We ran PBEsol on HSE06 bands on hole carriers in beta-Ge3N4 (remark: At their thermal speed the carriers would travel less than 0.5 nm between collisions, so transport in bands, which the calculation assumes, doesn't hold) and found that its DOS effective mass including valley degeneracy at room temperature is 5.9 m0, its effective density of states (300 K) is 36 ×10¹⁹ per cm³, its S (model, 1e18 cm⁻³, 300 K) is 660 uV/K, its modelled peak thermoelectric power factor at room temperature is 3.6 μW/(cm K²), its electronic contribution to the dielectric constant is 4.50 and its static dielectric constant ε0 is 9.2.
We ran PBEsol on HSE06 bands on n-type carriers in geikielite (TiMgO3) (remark: At their thermal speed the carriers would travel less than 0.5 nm between collisions, so transport in bands, which the calculation assumes, doesn't hold) and found that its DOS effective mass including valley degeneracy at room temperature is 17 m0, its effective density of states (300 K) is 180 ×10¹⁹ per cm³, its S (model, 1e18 cm⁻³, 300 K) is -780 uV/K, its modelled peak thermoelectric power factor at room temperature is 9.9 μW/(cm K²), its electronic contribution to the dielectric constant is 4.10 and its static dielectric constant ε0 is 18.6.
When n-type carriers in orthorhombic SnCa2O4 in Pbam is calculated with PBEsol on HSE06 bands, the DOS effective mass including valley degeneracy at room temperature is 0.39 m0, the effective density of states (300 K) is 0.60 ×10¹⁹ per cm³, the S (model, 1e18 cm⁻³, 300 K) is -320 uV/K, the modelled peak thermoelectric power factor at room temperature is 3.4 μW/(cm K²), the electronic contribution to the dielectric constant is 3.60 and the static dielectric constant ε0 is 12.7.
When hole carriers in GaN is calculated with PBEsol on HSE06 bands with spin–orbit coupling, the DOS effective mass including valley degeneracy at room temperature is 2.1 m0, the effective density of states (300 K) is 7.5 ×10¹⁹ per cm³, the S (model, 1e18 cm⁻³, 300 K) is 560 uV/K, the modelled peak thermoelectric power factor at room temperature is 29 μW/(cm K²), the electronic contribution to the dielectric constant is 5.20 and the static dielectric constant ε0 is 9.8.
We ran PBEsol on HSE06 bands on electrons in alpha-B in R-3m (remark: The power factor isn't converged with the carriers' mesh of wavevectors) and found that its DOS effective mass including valley degeneracy at room temperature is 2.0 m0, its effective density of states (300 K) is 6.9 ×10¹⁹ per cm³, its S (model, 1e18 cm⁻³, 300 K) is -560 uV/K, its modelled peak thermoelectric power factor at room temperature is 120 μW/(cm K²), its electronic contribution to the dielectric constant is 8.60 and its static dielectric constant ε0 is 8.7.
We ran PBEsol on HSE06 bands with spin–orbit coupling on hole carriers in 2H-SiC and found that its DOS effective mass including valley degeneracy at room temperature is 1.7 m0, its effective density of states (300 K) is 5.4 ×10¹⁹ per cm³, its S (model, 1e18 cm⁻³, 300 K) is 520 uV/K, its modelled peak thermoelectric power factor at room temperature is 41 μW/(cm K²), its electronic contribution to the dielectric constant is 6.40 and its static dielectric constant ε0 is 9.9.
We ran PBEsol on HSE06 bands on electrons in chalcopyrite CuGaS2 in I-42d and found that its DOS effective mass including valley degeneracy at room temperature is 0.20 m0, its effective density of states (300 K) is 0.22 ×10¹⁹ per cm³, its S (model, 1e18 cm⁻³, 300 K) is -240 uV/K, its modelled peak thermoelectric power factor at room temperature is 8.9 μW/(cm K²), its electronic contribution to the dielectric constant is 6.80 and its static dielectric constant ε0 is 9.2.
We ran PBEsol on HSE06 bands with spin–orbit coupling on n-type carriers in 2H-MoSe2 in P63/mmc and found that its DOS effective mass including valley degeneracy at room temperature is 2.0 m0, its effective density of states (300 K) is 7.1 ×10¹⁹ per cm³, its S (model, 1e18 cm⁻³, 300 K) is -510 uV/K, its modelled peak thermoelectric power factor at room temperature is 34 μW/(cm K²), its electronic contribution to the dielectric constant is 11.9 and its static dielectric constant ε0 is 12.2.